First-principles data

KMgF3(100) [Pm-3m]/TiO2(101) [I4_1/amd], fit 2 by r2SCAN+rVV10 -> work of separation 0.716 J/m², shortest distance across 1.96 Å, interface dipole -0.939 eV
GaAs0.6875Sb0.3125/In0.0625Al0.9375As on AlAs(001) by HSE06 + SOC -> electron barrier from the first layer into the second 0.0644 eV, hole barrier from the first layer into the second 0.980 eV, theoretical first layer's gap 0.900 eV, theoretical second layer's gap 1.94 eV